Computed values

Q: What does r²SCAN+rVV10 give for KNa2PO4 in P-1?
A: The volume is 13.6 A^3/atom.